Calculated properties

## amorphous Ga-Zn oxide (Ga:Zn = 2:1), O atom (bonded to 2 Ga and 1 Zn; 3.18 Å from the defect) at interstitial H (charge -1; as H on metal; nearest metals Zn at 1.7 Å, Ga at 1.7 Å, Ga at 2.8 Å, Ga at 3.0 Å and Ga at 3.4 Å)
r²SCAN results
remark: not checked against measurements; a learned potential made the glass; usually not the lowest form at this charge; without the cell's charged background, about 0.2 eV higher per unit of positive charge; with the core hole its sign may differ
initial-state O 1s binding energy relative to the average for oxygen in the defect-free film: 0.12 eV
O 1s BE shift (initial state only, same atom, defective minus pristine): -0.15 eV

## bare TiN(100), ordered monolayer of the amine C10H6F17N (R-NH2 → RNH2*, R = 1H,1H,2H,2H-perfluorodecyl), 2.8 molecules per nm², 1 per cell
rev-vdW-DF2 results
N_gauche in the tails: 0 per cell
number of adsorbate–surface bonds averaged over the molecules: 1 per molecule
molecule–substrate bond length d(N–Ti): 2.31 Å